Hf₂S₃Se₅Sn₂ in Cm, #8 was studied in rev-vdW-DF2, where its electron effective mass equals 0.76 m_e.
A two-dimensional (2D) nanosheet of ε-InSe (1 layer) was studied in rSCAN, where its electron effective mass equals 0.20 m_e.
Within LDA, a sheet of γ-GaSe in R3m (2 layers) is found to have an electron effective mass of 0.13 m_e.
Within PBEsol, AlGaN₃Y in Cm, #8 is found to have an electron effective mass of 0.23 m_e.
Within PBE+D3(BJ), In₂SSe in P3m1, #156 is found to have an electron effective mass of 0.10 m_e.
Ga3SeS2 in C2/m was studied in PBE+D3(BJ), where its electron effective mass equals 0.16 m_e.
Within PBE, BrGe₂P in Pmn2₁, #31 (remark: doubtful) is found to have an electron effective mass of 0.39 m_e.
Within PBEsol, Ag₂Cl₆Cu₃Na in P31m, #157 is found to have an electron effective mass of 0.25 m_e.
A two-dimensional (2D) nanosheet of SSeW in P3̄m1, #164 (2 layers) was studied in optB88-vdW, where its electron effective mass equals 0.61 m_e.
Within PBEsol, AsLi₆O₈P in Pm, #6 is found to have an electron effective mass of 0.75 m_e.
Within PBE+D3(BJ), BiAsS2I2 in Pmc21 is found to have an electron effective mass of 0.40 m_e.
Hg2As3I in C2/c was studied in MS2, where its electron effective mass equals 0.15 m_e.
Ba₄O₈PbSn in Cmmm, #65 was studied in r²SCAN+D3(BJ), where its electron effective mass equals 0.48 m_e.
Mg₂N₄SiSn in I4̄, #82 was studied in SCAN, where its electron effective mass equals 0.26 m_e.
Within LAK, GaYO3 in R-3c is found to have an electron effective mass of 0.55 m_e.
Within r2SCAN, Al5PAs4 in Imm2 (remark: doubtful) is found to have an electron effective mass of 0.33 m_e.
Within LDA, MoSe₄W in Pmma, #51 (remark: doubtful) is found to have an electron effective mass of 0.66 m_e.
Within PW91, AlGaS₆Sc₂ in R3, #146 is found to have an electron effective mass of 0.69 m_e.
Within vdW-DF-cx, ZrGeSi4N8 in P1 is found to have an electron effective mass of 0.58 m_e.
Within optB88-vdW, a two-dimensional (2D) nanosheet of PtS₂ in P3̄m1, #164 (3 layers) is found to have an electron effective mass of 0.37 m_e.
A sheet of MgCd2Cl6 in P-31m (3 layers) was studied in WC+SOC, where its electron effective mass equals 0.40 m_e.
Within LDA, MoSeTe in C2/m, #12 is found to have an electron effective mass of 0.53 m_e.
Within PBE, Al₄InP₃Sb₂ in Cm, #8 is found to have an electron effective mass of 0.41 m_e.
Within PBE, FNb₂O₇Sb in Amm2, #38 is found to have an electron effective mass of 0.52 m_e.
Within PBEsol, F₆K₂MgZn in Fm3̄m, #225 is found to have an electron effective mass of 0.51 m_e.
Within rVV10, O₈SiSn₃ in P2/m, #10 is found to have an electron effective mass of 0.20 m_e.
Within r2SCAN, Cs3Mg3BrCl8 in Cm is found to have an electron effective mass of 0.42 m_e.
AlNbO₈ScTa in Cm, #8 was studied in LDA, where its electron effective mass equals 1.11 m_e.
Within MS2, AsGa₅InP₃Sb₂ in Pm, #6 is found to have an electron effective mass of 0.08 m_e.
Within RPBE, GeO₆Si₂ in C2, #5 is found to have an electron effective mass of 0.55 m_e.
SnGe3S2Se2 in Pm was studied in rVV10, where its electron effective mass equals 0.33 m_e.
Within PBE, Y3ScGaInN6 in Cm (remark: doubtful) is found to have an electron effective mass of 0.43 m_e.